| Formula | Symmetry | Functional | Remark | Orientationally averaged effective hole mass (harmonic average) [m_0] |
|---|---|---|---|---|
| Hf2ZrSnO8 | Pmm2 | DFT-PBE | doubtful | 1.501 |
| MgSc₂O₄ | I4/mmm, #139 | r2SCAN+rVV10 | - | 1.076 |